| Compound | Symmetry | Case | Method | Result | experiment |
|---|---|---|---|---|---|
| ScRhPt2 | P4/mmm, no. 123 | uniaxial strain ∥ [100]: +2% | HISS | lowest optical phonon frequency at Γ (imaginary shown as negative) 124.7 cm-1 | - |
| HfAuAl | F-43m, no. 216 | - | DFT-LDA | lowest optical phonon frequency at Γ (imaginary shown as negative) 169.7 cm-1 | - |
| ZrAuIn | F-43m, no. 216 | - | GGA-PBEsol | lowest optical phonon frequency at Γ (imaginary shown as negative) 155.8 cm-1; mean phonon thermal conductivity κph at a temperature of 300 K 13.35 W m-1 K-1; Tr(κL)/3 at 300 K with zero isotopic mass variance 13.46 W m-1 K-1 | - |
| TiGaSi | Cmcm, no. 63 | (001) in-plane biaxial strain of -2.4% | GGA-PBEsol | lowest optical phonon frequency at Γ (imaginary shown as negative) 118.2 cm-1 | - |
| Be2PN3 | Cmc21, no. 36 | - | GGA-PBEsol | lowest optical phonon frequency at Γ (imaginary shown as negative) 315.7 cm-1; mean high-frequency relative permittivity 4.673; mean phonon thermal conductivity κph at a temperature of 300 K 131.0 W m-1 K-1; Tr(κL)/3 at 300 K with zero isotopic mass variance 131.3 W m-1 K-1; n∞ (orientational average) 2.162 | - |
| YPt3P | P4mm | -3% biaxial strain in the (001) plane | HSEsol | lowest optical phonon frequency at Γ (imaginary shown as negative) 87.78 cm-1 | - |
| Mg2Cd2S3Te | Cmmm, no. 65 | - | GGA-PBEsol | lowest optical phonon frequency at Γ (imaginary shown as negative) 45.43 cm-1 | - |
| CoAsS | Pmn21 | +2.4% shear strain between [010] and [001] | CHGNet 0.3.0 (machine-learned potential) | lowest optical phonon frequency at Γ (imaginary shown as negative) 86.68 cm-1 | - |
| CoAg4Sn | C2/m, no. 12 | - | r2SCAN meta-GGA | lowest optical phonon frequency at Γ (imaginary shown as negative) 63.04 cm-1 | - |
| SrCaNBr | P-3m1, no. 164 | - | PET-OMat-S (machine-learned potential) | lowest optical phonon frequency at Γ (imaginary shown as negative) 50.04 cm-1 | - |
| AlAsO4 | P2/c, no. 13 | - | GGA-PBEsol | lowest optical phonon frequency at Γ (imaginary shown as negative) 224.0 cm-1; mean high-frequency relative permittivity 4.081; n∞ (orientational average) 2.020 | AlAsO4 (trigonal, P3121): refractive index = 1.596 (at 589.6 nm) |
| CrAlCl6 | R-3, no. 148 | - | HSE06 hybrid DFT | lowest optical phonon frequency at Γ (imaginary shown as negative) 120.2 cm-1 | - |
| Sr6CuN | C2/m, no. 12 | cell parameters taken from Sr6AuN | GGA-PBEsol | lowest optical phonon frequency at Γ (imaginary shown as negative) 50.42 cm-1 | - |
| Ca4Po3Te | Pm-3m, no. 221 | (001) in-plane biaxial strain of +2.4% | r2SCAN meta-GGA | lowest optical phonon frequency at Γ (imaginary shown as negative) 42.39 cm-1; mean high-frequency relative permittivity 6.442; n∞ (orientational average) 2.538 | - |
| MgHfIrIn | F-43m, no. 216 | - | HSE06 hybrid DFT | lowest optical phonon frequency at Γ (imaginary shown as negative) 73.27 cm-1 | - |
| AuNiO2 | P63/mmc, no. 194 | cell parameters taken from AuRhO2 | GGA-PBEsol | lowest optical phonon frequency at Γ (imaginary shown as negative) 54.55 cm-1 | - |
| gamma′-TaCo3 | - | +1.5% (001) biaxial strain, out-of-plane dimension fixed | HSE06 hybrid DFT | lowest optical phonon frequency at Γ (imaginary shown as negative) 167.2 cm-1 | - |
| AgF | P63/mmc, no. 194 | +2.4% (0001) biaxial strain, out-of-plane dimension fixed | r2SCAN meta-GGA | lowest optical phonon frequency at Γ (imaginary shown as negative) 56.90 cm-1 | - |
| Nb3W3Ge2Si | P-62m | - | MACE-MPA-0 (machine-learned potential) | lowest optical phonon frequency at Γ (imaginary shown as negative) 86.91 cm-1 | - |
| SnGeSTe | Pm | - | rev-vdW-DF2 | lowest optical phonon frequency at Γ (imaginary shown as negative) 51.59 cm-1 | - |
| pyrite-type GeN2 | - | (001) in-plane biaxial strain of +1% | r2SCAN meta-GGA | lowest optical phonon frequency at Γ (imaginary shown as negative) 220.6 cm-1; mean high-frequency relative permittivity 6.843; n∞ (orientational average) 2.616 | - |
| GeZr2S3Se3 | P3m1, no. 156 | - | r2SCAN+rVV10 | lowest optical phonon frequency at Γ (imaginary shown as negative) 22.42 cm-1 | - |
| TiNiCuAl | F-43m, no. 216 | (001) in-plane biaxial strain of +0.5% | HSE06 hybrid DFT | lowest optical phonon frequency at Γ (imaginary shown as negative) 129.6 cm-1 | - |
| InMnGaF6 | P312 | +3% biaxial strain in the (0001) plane, other dimensions held | GGA-PBEsol | lowest optical phonon frequency at Γ (imaginary shown as negative) 37.61 cm-1 | - |